First-principles data

We ran r²SCAN on an added O atom (bonded to 2 Ti at 1.94 to 2.03 Å and 1 Hf at 1.99 Å; 1.7 Å into the monoclinic HfO2(010) from the electrode's outer plane) at interstitial O (1.7 Å into the monoclinic HfO2(010) from the electrode's outer plane) in a stack of TiN(001)/monoclinic HfO2(010)/TiN(001) capacitor with excess oxygen (3.7 atoms/nm²) (remark: one small model of the interface; includes a wider rearrangement of the stack) and found that its O Bader charge (ground state) is -1.19 e and its electron gain Δn at the core-hole site (bands within ~1 eV of EF) is 0.00.
When a C atom (in C3H9Si; bonded to 3 H and Si; one of 3 alike) of reacted SiMe3Cl (split into C3H9Si (on O) and Cl (on Hf)) on hydroxylated m-HfO2(001) at a bridging OH coverage of 7.6 nm⁻² (adsorbed at an areal density of 0.95/nm²) is calculated with HSE06 ΔSCF on r²SCAN+rVV10 geometries (remark: its lab check passed, but had no case like this; other products may be lower), the C 1s core-electron binding energy (CEBE) from the adsorbate-free substrate's vacuum level on a scale anchored to one measured line is 288.90 eV.
We ran r²SCAN on the Ni–vacancy pair moving on the Ag sublattice in Ag in Fm-3m, #225 (path: the lowest for long-range travel) (remark: a rival form or path lies close; the same calculation in PBEsol missed its lab check) and found that its lowest principal component of the activation elastic dipole tensor, transition state minus the orientation average of the ground state (positive if the crystal expands) is 1.4 eV, its intermediate principal value of the saddle-point elastic dipole tensor relative to the orientation-averaged ground state (positive = expansive) is 2.6 eV and its maximum eigenvalue of the elastic dipole difference P_saddle − ⟨Pgs⟩, with ⟨ ⟩ the average over orientations (positive = expansive) is 6.3 eV.
When Cu at the Σ9 (114)[1-10] symmetric tilt grain boundary in bcc Mo (substituting for Mo 1.9 Å from the boundary plane, one solute atom per 0.84 nm²) is calculated with r²SCAN (remark: this method missed its lab check), the ΔE_seg (bulk Mo substitutional reference, negative = exothermic segregation) is -0.33 eV.
We ran HSE on an O vacancy (charge +1; the missing O was bonded to 3 Ga; nearest metals Ga at 1.6 Å, Ga at 1.9 Å, Ga at 2.1 Å, Zn at 3.2 Å and Ga at 3.2 Å) in amorphous Ga-Zn oxide (Ga:Zn = 2:1) (remark: not checked against measurements; a learned potential made the glass) and found that its energy relative to the average of the states with one more and one fewer electron (positive means this form is never stable) is 0.97 eV.
When Cu substituted at the W position in non-crystalline W4N (average over sites) is calculated with PBEsol on r²SCAN geometries (remark: not checked against measurements; a learned potential made the glass), the substitution energy with bulk Cu and bulk W as reference states is 0.56 eV.
When Mg-doped, O-deficient anatase TiO2 (1 Mg_Ti + 1 V_O in 16 f.u.) (most favorable arrangement found, cell and ions relaxed, space group Pm, axes referred to ideal anatase, a ≤ b) is calculated with LDA (remark: not checked against measurements; the cell is polar, so this may be a frozen ferroelectric's response; includes local shifts around the defects), the ionic dipole moment per unit volume from formal charges is 1.4 μC cm⁻².
When a surface O atom (bonded to 3 Ti; 1.9 Å below the surface's top heavy atom; one of 9 alike) of fluorinated anatase TiO2(001), with 4.7 terminal F per nm² is calculated with r²SCAN ΔSCF on r²SCAN+rVV10 geometries (remark: its lab check passed, but had no case like this; the real surface's full reconstruction is left out), the O 1s binding energy (referenced to the vacuum level, calibrated to one measured line) is 536.66 eV, the XPS chemical shift of O 1s from the substrate component is 0.05 eV, the initial-state contribution to the substrate-referenced oxygen 1s binding-energy shift is -0.15 eV and the O 1s core-level shift from the substrate line (final-state part only) is 0.20 eV.
We ran harmonic transition-state theory on optB88-vdW//rev-vdW-DF2 on the reaction Pt(MeCp)(CH3)3* + O* → Pt(MeCp)(CH2)(CH3)2* + OH* on Pt(111) (remark: the same calculation in rev-vdW-DF2 missed its lab check on barriers) and found that its log10 of the forward rate constant in site⁻¹ s⁻¹ at 200 °C and unit coverages is -0.3, its log10 of the forward rate constant in site⁻¹ s⁻¹ at 300 °C and unit coverages is 2.0, its log10 of the forward rate constant in site⁻¹ s⁻¹ at 400 °C and unit coverages is 3.6 and its log10 of the reverse rate coefficient in s⁻¹ per surface site at 300 °C, for unit coverages of the reacting species is -8.6.
When the gas-phase dissociative ionization e⁻ + Ge(O)H → GeO⁺ + H + 2 e⁻ is calculated with PBE0-D3(BJ)//ωB97X-D3(BJ) (remark: not checked against measurements), the thermochemical threshold at 0 K is 11.44 eV.
When the F⁻ + CF3C(CF2)CH2 channel in DEA to gaseous (CF3)2C=CH2 (parent molecule: hexafluoroisobutene) is calculated with PBE0-D3(BJ)//ωB97X-D3(BJ) (remark: not checked against measurements), the thermochemical threshold at 0 K is 1.40 eV.
We ran B2GP-PLYP-D3(BJ)//ωB97X-D3(BJ) on the gas-phase ion-pair formation e⁻ + SiMe3(SMe) → SiMe3⁺ + SMe⁻ + e⁻ (remark: not checked against measurements) and found that its thermochemical threshold at 0 K is 8.25 eV.
We ran transition-state theory on r²SCAN+rVV10 with PBEsol's prefactor on an isolated Rh adatom at an Si-alloyed B-type step edge on Rh(111) (Si in alternate edge sites) (remark: this method missed its lab check on barriers; the slab's magnetism may be an artefact; the added element's arrangement is assumed) and found that its terrace site-to-site jump frequency per path at 25 °C is 1.5e+09 s⁻¹, its terrace site-to-site jump frequency per path at 100 °C is 6.4e+09 s⁻¹, its terrace site-to-site jump frequency per path at 250 °C is 3.4e+10 s⁻¹ and its terrace site-to-site jump frequency per path at 400 °C is 8.7e+10 s⁻¹.
We ran HSE06 on r²SCAN geometries on an O atom (bonded to 4 In; 3.86 Å from the defect) at an O vacancy (charge 0; the missing O was bonded to 2 In and 2 Zn; nearest metals In at 1.7 Å, Zn at 2.2 Å, In at 2.4 Å, Zn at 2.6 Å and Zn at 3.3 Å) in a-InZnO (In:Zn = 2:1) (remark: such values missed their lab check; a learned potential made the glass) and found that its C_Q (e²qQ/h) of ¹⁷O is 3.71 MHz.
We ran HSE on a single O2 molecule in an interstitial position in low-density (4.75 g/cm³) amorphous InGaZnO4 (next to a cavity, relaxed structure at charge 0: triplet-state O2, first O not metal-bound, second O bound to Zn at 2.45 Å, EF = EC, O2 gas reference) (remark: a learned potential made the glass; not checked against measurements, and a related check on crystals missed; without dispersion; one site in one model) and found that its energy of formation for charge state 0 is -0.03 eV.
We ran PBE0-D3(BJ)//ωB97X-D3(BJ) on the gas-phase dissociative ionization e⁻ + Ni(CO)(PMe3) → Ni(PMe3)⁺ + CO + 2 e⁻ (remark: not checked against measurements; the double hybrid and the other functionals disagree) and found that its thermochemical threshold at 0 K is 7.55 eV.
When polar orthorhombic (Pca21) Hf0.5Zr0.5O2 with Mg on 3.12% of the cation sites and compensating vacancies on 1.56% of the O sites (clamped to the polar phase's (001) plane at +2% biaxial strain, in its own lowest orientation, one quasi-random Zr16Hf15MgO63 cell) is calculated with GGA-PBEsol (remark: not checked against measurements), the energy relative to the polar orthorhombic Pca2_1 film is -13.4 meV per formula unit.
We ran LDA on ZrO2:Si in the polar orthorhombic phase at 12.5% cation substitution, the dopants filling adjacent (100) cation planes in turn (σ = 0, Zr28Si4O64 supercell) (remark: not checked against measurements) and found that its K_VRH is 221 GPa and its isotropic aggregate shear modulus, (GV + GR)/2 is 92 GPa.
When NH3 adsorbed on Ge(111), with one Cl on each top Ge atom (coverage 0.80 per nm², intact) is calculated with r²SCAN+rVV10, the closest nonbonded contact between adsorbate N and surface Cl is 3.20 Å and the largest N-H bond length change upon adsorption is 0.001 Å.
When the splitting of adsorbed TaI3 into adsorbed TaI2 and one iodine adatom on the nitrogen-terminated (10-11) plane of epsilon-phase TaN is calculated with harmonic transition-state theory on optB88-vdW//rev-vdW-DF2 (remark: the same calculation in rev-vdW-DF2 missed its lab check on barriers), the log10 of the rate constant of the forward reaction in s⁻¹ at 200 °C is 12.1, the log10 of the rate constant of the forward reaction in s⁻¹ at 300 °C is 12.1, the log10 of the rate constant of the forward reaction in s⁻¹ at 400 °C is 12.1 and the log10 of the reverse rate coefficient in s⁻¹ per surface site at 300 °C, for unit coverages of the reacting species is 10.6.
We ran B2GP-PLYP-D3(BJ)//ωB97X-D3(BJ) on the gas-phase dissociative electron attachment e⁻ + Rh(Me-amd) → Rh + Me-amd⁻ (Me-amd: N,N'-dimethylacetamidinato) (remark: not checked against measurements; a ground state's spin is unsure; spin-contaminated; an atom's spin-orbit lowering may be too small) and found that its thermochemical threshold at 0 K is 1.20 eV.
When Mn_5 cluster supported on a MoS2 monolayer (lowest-energy structure found, unreacted with the surface) is calculated with r²SCAN+rVV10 (remark: this method missed its lab check), the Eb/n relative to isolated adatoms (positive = attractive) is 0.81 eV and the Eb = (E_slab + n E_atom − E_cluster/slab)/n is 1.86 eV.
We ran ωB97M-V/C-PCM//B3LYP-D4 on W–O hydrolysis (cluster: WO2(OH)-OWO2OH, model for: WO3, reagent and solvent: water) (hydrolysis in pure H₂O, 3 explicit waters in addition to the reactants) (remark: this method missed its lab check; the metal has fewer neighbors than in many solids, so may react far more easily than its film; the metal may hold too few waters; ωB97M-V's barriers on metals are below measured ones; forms with a further bridge, which can be much lower, were left out) and found that its Gibbs free energy of activation ΔG‡ at 25 °C for the greatest climb from the reactants or any previously reached minimum is 55.4 kJ/mol and its log10 of the per-bond transition state theory rate in s⁻¹ at 25 °C in pure H2O is 3.1.
When CH3C(CH)OH* → CH2C(CH)OH* + H* on Ru(0001) is calculated with harmonic transition-state theory on RPBE//rev-vdW-DF2, the log10 of the rate constant of the forward reaction in s⁻¹ at 200 °C is 7.1, the log10 of the rate constant of the forward reaction in s⁻¹ at 300 °C is 8.2, the log10 of the rate constant of the forward reaction in s⁻¹ at 400 °C is 9.0 and the log10 of the reverse rate coefficient in s⁻¹ per surface site at 300 °C, for unit coverages of the reacting species is 6.4.